Computed values

Compound & Symmetry & System & Method & Result \\
\hline
RhSi (rhodium silicide) & Pnma & vacancies created by randomly removing Rh atoms, 6.0 defects per 100 lattice sites, i.e. 12% of the Rh sublattice & PBEsol & root mean square deviation (RMSD) of atomic positions from the lattice sites 0.10 angstrom; largest principal strain against the perfect crystal at equal volume (in any cell, uncertain by up to 2 points) 2.1 % \\
Al & Fm-3m & randomly placed interstitial N atoms, 12.0 per 100 lattice sites & PBEsol & root mean square deviation (RMSD) of atomic positions from the lattice sites 0.11 angstrom; largest principal strain against the perfect crystal at equal volume (in any cell, uncertain by up to 2 points) 0.5 %; average number of Al neighbors per interstitial atom 4 \\